First-principles data

Within r2SCAN meta-GGA, AlIrMg in P-62m is found to have a real part of the relative permittivity at 633 nm of -3.6 and a dielectric loss factor ε″ at 633 nm wavelength of 23.
Within r2SCAN shifted to the HSE06 gap, green phase CuDy2BaO5 is found to have a refractive index n (λ → ∞) of 2.01, a high-frequency dielectric constant of 4.02, a n(589 nm) of 2.05, a birefringence in the long-wavelength limit of 0.085, an optical anisotropy Δn (589 nm) of 0.110 and a reciprocal dispersive power of 27.